compound; space group; system; functional; remark; result
the aqueous reaction H2O + GeF(OH)(GeH3)2 → GeH4 + GeF(OH)2(GeH3); -; undissociated molecules at 1 mol/L in pure water, no explicit solvent; ωB97M-V/SMD//B3LYP-D4; checked against only a few measurements; "free-energy change ΔG from reactants to products at 25 °C -24.2 kJ mol⁻¹; electronic energy difference ΔE_el (products minus reactants) -6.3 kJ mol⁻¹"
ferroelectric o-phase (Pca21) Hf0.5Zr0.5O2 (001) layer between two grounded Mo (110) contacts; -; 8 cation planes thick, ordered alloy, bcc Mo strained to fit the film, abrupt single-domain model, polarization counted from cubic fluorite, with W in place of all the outermost cations and 1 O added for each outermost cation at its top interface, polarized toward the top interface; RPBE on r2SCAN+rVV10 geometries; the same calculation in HSE06 missed its lab check; electron Schottky barrier height with polarization pointing toward the interface 1.36 eV
ruthenium aluminide; Pm-3m; Cu_Ru-O_i pair, CsCl-structured host, 108-site supercell, separation 4.71 Å, disjoint first-neighbour shells, local environment of O: 2 Al, 3 Ru; r2SCAN meta-GGA; -; d_min(O-Al) 1.81 angstrom
reaction TiCpCl3* → TiCpCl2* + Cl* on Si/Ti-terminated C54-TiSi2(131) (axes a < b < c); -; -; harmonic transition-state theory on rev-vdW-DF2; "this method missed its lab check on barriers; the barrier may be too low, as DFT didn't follow the whole path; it probably has a faster way to split"; "200 °C forward rate constant, log10(k/s⁻¹) 12.2; 300 °C forward rate constant, log10(k/s⁻¹) 12.2; 400 °C forward rate constant, log10(k/s⁻¹) 12.2; log10 of the reverse reaction rate per site in s⁻¹ at unit coverages and 300 °C -0.9; log10 of the probability of reaction per surface impingement from the gas at 300 °C 0.0"